Within one-shot HSE06 on r²SCAN+rVV10 orbitals and geometries, a free-standing (110) film of 6 cation layers cut from rutile (P42/mnm) SnO2 (2×1 cell, bare, doped with 1 Zn for Sn and 1 O vacancy per 43 Å² cell, dopants in the second cation layer) (remark: the same calculation in r2SCAN+rVV10 missed its lab check) is found to have a segregation energy from the film center, negative if favorable of -0.091 eV per Zn.

anatase TiO2 (101) (bulk I41/amd, free-standing slab, 6 cation layers) (2×1 cell, bare, 1 Zn_Ti + 1 V_O per 39 Å² cell, dopants in the second cation layer) was studied in one-shot HSE06 on r²SCAN+rVV10 orbitals and geometries (remark: the same calculation in r2SCAN+rVV10 missed its lab check), where its segregation energy from the film center, negative if favorable equals -0.184 eV per Zn.